Calculated properties

formula; case; theory; remark; E_form(q = +1) with respect to the H-passivated site [eV]; E_form(q = 0) with respect to the H-passivated site [eV]; E_form(q = -1) with respect to the H-passivated site [eV]
a C dangling bond (backed by three C) near the interface of SiO2 on diamond(111); 0.9 Å into the diamond from interface 2, Fermi level at the VBM of diamond, against H2 molecules; HSE; "one site in one model; not checked against measurements"; 2.22; 2.23; 5.42